Calculated properties

DFT (PBEsol) run on Y₂CoNiB₂N₂ (P4̄m2), Co_N×, supercell of 32 atoms finished: N(E) within ~0.4 eV of E_F = 0.361 states/eV per atom
DFT (PBEsol) run on CaPd₂Zn₂ (I4/mmm), (100) face, film thickness 6.1 Å finished: calculated energy band gap = 0.0 eV
r2SCAN-L run on Ta₃Nb₂Au (P4/mmm) finished: calculated energy band gap = 0.0 eV
r2SCAN meta-GGA run on SnGe₁₁ (P4̄m2) finished: calculated energy gap between occupied and unoccupied states = 0.045 eV